crystal, symmetry, case, method, result
Tl2PtCl5Br, I4mm, "(100) surface, 10.4 Å film", HSE06, surface energy γ 0.07 J/m2
Ti3Pd5, P4/mmm, "Cd substituting for Pd (next to 5 Pd and 5 Ti), 20% Cd", HSE06, density of states N(E) averaged over approximately EF ± 0.4 eV 0.544 states/eV per atom
La₃RhIn₃Si₂, "P31m, No. 157", "neutral In antisite on the La site, 27-atom cell, from the pure elements", PET-OMAD-S (machine-learned potential), defect formation energy 1.89 eV
Nb7Mo5, Cmmm, "neutral Mo vacancy (next to 8 Nb), 24-atom cell, Mo-rich", r2SCAN, defect formation energy 3.11 eV